Simulation summary

With r²SCAN on r²SCAN+rVV10 geometries, we obtain for γ-InSe (R3m) with Sn on 6.25% of the In sites (1.1×10²¹ cm⁻³) (bulk layered crystal, periodic array of neutral dopants, site beside 3 Se and 1 In (in its layer's upper half, along z), at the undoped r2SCAN+rVV10 lattice, site symmetry 3m, no spin-orbit coupling) (remark: not checked against measurements) a calculated intrinsic band gap of the host material of 0.810 eV.
Calculations on the reaction Si-Si + HCl → Si-Cl + H-Si of one molecule with one Si-Si bond in silicon-rich amorphous SiN:H network in which H makes up 13% of the atoms (Si52N56H16 cell) (at one 2.43 Å bond picked for a low transition state, with the attacked Si bonded to 3 N and 1 Si, and the leaving Si to 1 H, 2 N and 1 Si at angles of 106°, 110° and 117° to the bond) with transition-state theory on r²SCAN+rVV10 (remark: not checked against measurements; the glass is a bond-switching model; the highest of 2 saddles; the attacked bond doesn't fully break; a higher saddle may lie on the way; no tunnelling or back reaction) yield a log10 of the frequency factor in s⁻¹ at 25 °C, zero-point term included of 13.6, a decadic logarithm of the rate coefficient in s⁻¹ for a molecule in the site neighbouring the bond at 400 °C of 3.8, a log₁₀ k_eff (effective rate per bond in s⁻¹, equilibrium with 1 bar gas, 400 °C) of -0.3, a log10 of the frequency factor in s⁻¹ at 400 °C, zero-point term included of 13.1, a decadic logarithm of the rate coefficient in s⁻¹ for a molecule in the site neighbouring the bond at 900 °C of 7.6 and a log₁₀ k_eff (effective rate per bond in s⁻¹, equilibrium with 1 bar gas, 900 °C) of 2.3.
Calculations on a copper-for-gallium substitution (Cu_Ga) in zinc blende gallium(III) antimonide (F-43m, No. 216) (charge -2, no free-carrier scattering, 1e20 defects/cm³) with PBEsol (partly with r²SCAN force constants) + T-matrix and Boltzmann transport (remark: the same calculation in r2SCAN missed its lab check on dopants that give free carriers; the host's gap nearly or wholly closes in this functional) yield an average mass-only phonon-defect scattering rate at 0.5 THz of 0.00018 ns⁻¹, an average mass-only phonon-defect scattering rate at 1 THz of 0.0050 ns⁻¹, an average mass-only phonon-defect scattering rate at 1.5 THz of 0.11 ns⁻¹, an average mass-only phonon-defect scattering rate at 2 THz of 0.15 ns⁻¹ and an average mass-only phonon-defect scattering rate at 3 THz of 0.023 ns⁻¹.
With ωB97M-V/C-PCM//B3LYP-D4, we obtain for peracetic acid (PAA) oxidation of the Si–Si bond of the Si model cluster Si(OH)3–SiF3 in aqueous solution (3 further explicit waters, etchant at 1 mol/L, multistep oxidation) (remark: this method missed its lab check) an overall free-energy barrier ΔG‡ (25 °C, largest climb from the reactants or any earlier minimum) of 40.5 kJ/mol and a lg(k/s⁻¹) per bond from Eyring theory at 25 °C and c(etchant) = 1 mol/L of 5.7.
Calculations on the band of the antisymmetric Zn-O stretch of O bonded to Al and two Zn (one mode per cell) at the reacting site after the step AlMe2* → AlMe* + Me* (earlier: AlMe3 monomer dissociates at its bond to Me) on bare amorphous InGaZnO4 (1.2 nm² cell) with DFT (PBEsol) (remark: one small patch, and a learned potential made the glass; the product may have lower forms) yield a mean bond length ⟨r⟩ of the stretching bonds of 1.933 Å.
Calculations on the polar Pca2₁ phase of Hf0.75Zr0.25O2 with 3.12 cat.% Ge (stress-free, one quasi-random Hf23Zr8GeO64 cell, uniform polarization reversal with the polar and spacer layers swapping roles) with DFT (PBEsol) (remark: not checked against measurements; another path to the same state is lower) yield an energy barrier for polarization reversal of 71.9 meV per formula unit.
Calculations on the first transition state in the aqueous oxidation of the Si-H bond of SiH(SiH3)2-H (a cluster model of silicon) by H2O2 (6 further explicit waters, etchant at 1 mol/L, multistep oxidation; at this point: Si-O forms) with B3LYP-D4/C-PCM yield a d(Si–H) for the bond to the leaving group of 1.535 Å, a magnitude of the imaginary frequency ν‡ of 67 cm⁻¹, a length of the partially formed Si-O bond of 2.220 Å and an attack angle relative to the bond to the leaving group of 174 deg.
Calculations on surface decomposition of NiHCl* to NiCl* + H* on the Al termination of NiAl(100) with rev-vdW-DF2 yield a transition-state Ni–H bond length for the bond being broken of 2.86 Å, an imaginary frequency of the transition state (magnitude, rigid slab) of 486 cm⁻¹, a total net Bader charge of the adsorbed species in the TS geometry of -2.63 e and a zero-point vibrational energy correction to the forward reaction barrier of -0.07 eV.
With r²SCAN+rVV10, we obtain for the etch step Cl2(g) → Cl (on 1 O and 1 Zn) + Cl (on 2 Zn), with the surface's Zn-O formed, and Zn-O parted (Cl2 breaking its Cl-Cl bond) on clean wurtzite ZnO(10-10) surface (1.34 nm² cell) (remark: so low a frequency is only rough) a lower limit of the transition-state imaginary vibrational frequency of 28 cm⁻¹.
Calculations on SiH2Cl2 adsorbed on OH-terminated Si(111), with one OH on each top Si atom (coverage 0.87 per nm², intact) with ωB97M-V//r²SCAN+rVV10 (remark: not checked against measurements; an idealized termination) yield an E_slab+ads − E_slab − E_ads,free of -0.48 eV.
Calculations on the dissociation of adsorbed CH3CH2OH into adsorbed CH2CH2OH and H on CH2CHCH2-precovered Ru(0001) (2.9 CH2CHCH2 per nm²) (1.02 nm² cell) with RPBE//rev-vdW-DF2 yield a reverse barrier height, E_b,rev, from products at infinite separation on the surface of 0.87 eV.
Calculations on the reaction Si-O + HBr → Si-Br + H-O of one molecule with one Si-O bond in amorphous-phase HfSiO4 (at one 1.61 Å bond picked for a low transition state, with the attacked Si bonded to 4 O, and the leaving O to 1 Si and 1 Hf at an angle of 109° to the bond) with r²SCAN on r²SCAN+rVV10 geometries (remark: not checked against measurements; a learned potential made the glass; other bonds change too; the search is unsure in glasses with a metal; the molecule is no longer intact at the start) yield an E(pre-reaction complex) − E(empty glass) − E(free molecule) of 0.12 eV.